With r2SCAN+rVV10 on rev-vdW-DF2 geometries, we obtain for an ordered monolayer of the alkene C14H12 (Si-H* + R-CH=CH2 → Si-CH2CH2R*, R = biphenyl-4-yl) on H-terminated Si(111) (one H per surface Si atom) (3.91 molecules per nm², 2 per cell) (remark: this kind of calculation missed its lab check; such changes were mostly too negative) a change in work function after coating, taken as the vacuum-level step with band bending neglected of -0.45 eV.

Calculations on an ordered monolayer of the phosphonic acid C4H11O3P (R-PO(OH)2 → RPO3* + H2, R = butyl) on pristine (100) facet of Cu (4.51 molecules per nm², 2 per cell) with rev-vdW-DF2 (remark: this kind of calculation missed its lab check; such changes were mostly too negative) yield a work function difference (coated minus uncoated) of -0.04 eV.

Calculations on an ordered monolayer of the amine C10H6F17N (R-NH2 → RNH2*, R = 1H,1H,2H,2H-perfluorodecyl) on bare monoclinic HfO2(001) (2.53 molecules per nm², 2 per cell) with optB88-vdW on rev-vdW-DF2 geometries (remark: this kind of calculation missed its lab check; such changes were mostly too negative; includes a rearrangement of the surface) yield a change in work function after coating, taken as the vacuum-level step with band bending neglected of -0.76 eV.

Calculations on an ordered monolayer of the thiol C4H10S (R-SH → RS* + ½ H2, R = butyl) on pristine (0001) facet of Co (3.81 molecules per nm², 1 per cell) with r2SCAN+rVV10 on rev-vdW-DF2 geometries (remark: this kind of calculation missed its lab check; such changes were mostly too negative) yield a work function difference (coated minus uncoated) of -2.00 eV.

Calculations on an ordered monolayer of the carboxylic acid C13H26O2 (R-COOH → RCOO* + ½ H2, R = dodecyl) on bare Ru(0001) (3.97 molecules per nm², 1 per cell) with optB88-vdW on rev-vdW-DF2 geometries (remark: this kind of calculation missed its lab check; such changes were mostly too negative; noisy by about 0.05 eV) yield a work function difference (coated minus uncoated) of -1.65 eV.

With r2SCAN+rVV10 on rev-vdW-DF2 geometries, we obtain for an ordered monolayer of the carboxylic acid C7H5F9O2 (R-COOH → RCOO* + H*, R = 1H,1H,2H,2H-perfluorohexyl, H* on a surface anion) on clean Cu$_{2}$O(111) surface (2.15 molecules per nm², 2 per cell) (remark: this kind of calculation missed its lab check; such changes were mostly too negative; a non-stoichiometric surface may be more stable; protons moved, so the layer isn't quite the equation's product; includes a rearrangement of the surface) a change in work function after coating, taken as the vacuum-level step with band bending neglected of -0.46 eV.

Calculations on an ordered monolayer of the aminosilane C22H49NSi (O-H* + R-SiMe2(NMe2) → O-SiMe2R* + HNMe2, R = octadecyl) on SiO$_{2}$(0001) (α-quartz, 9.7 geminal SiOH/nm²) (2.44 molecules per nm², 2 per cell) with BEEF-vdW on rev-vdW-DF2 geometries (remark: this kind of calculation missed its lab check; such changes were mostly too negative) yield a change in work function after coating, taken as the vacuum-level step with band bending neglected of -0.95 eV.

With optB88-vdW on rev-vdW-DF2 geometries, we obtain for an ordered monolayer of the sulfonic acid C6H6O3S (R-SO3H → RSO3* + ½ H2, R = phenyl) on pristine (110) facet of W (4.72 molecules per nm², 2 per cell) (remark: this kind of calculation missed its lab check; such changes were mostly too negative; noisy by about 0.05 eV) a work function difference (coated minus uncoated) of -3.18 eV.

With rev-vdW-DF2, we obtain for an ordered monolayer of the carboxylic acid C12H24O2 (R-COOH → RCOO* + H*, R = undecyl, H* on a surface anion) on bare anatase TiO2(101) (3.45 molecules per nm², 2 per cell) (remark: this kind of calculation missed its lab check; such changes were mostly too negative) a change in work function after coating, taken as the vacuum-level step with band bending neglected of -1.06 eV.

With rev-vdW-DF2, we obtain for an ordered monolayer of the amine C18H39N (R-NH2 → RNH2*, R = octadecyl) on bare Mo(110) (4.09 molecules per nm², 2 per cell) (remark: this kind of calculation missed its lab check; such changes were mostly too negative) a work function difference (coated minus uncoated) of -2.51 eV.

Calculations on an ordered monolayer of the thiol C12H26S (R-SH → RS* + H*, R = dodecyl, H* on a surface anion) on bare rutile SnO2(110) (4.66 molecules per nm², 2 per cell) with optB88-vdW on rev-vdW-DF2 geometries (remark: this kind of calculation missed its lab check; sensitive to the slab's thickness; such changes were mostly too negative; the slab's gap closes, so charge may pass between its sides) yield a change in work function after coating, taken as the vacuum-level step with band bending neglected of -2.50 eV.

With BEEF-vdW on rev-vdW-DF2 geometries, we obtain for an ordered monolayer of the thiol C6HF5S (R-SH → RS* + H*, R = pentafluorophenyl, H* on a surface anion) on bare α-Al2O3(0001) (2.56 molecules per nm², 1 per cell) (remark: this kind of calculation missed its lab check; such changes were mostly too negative) a change in work function after coating, taken as the vacuum-level step with band bending neglected of 0.67 eV.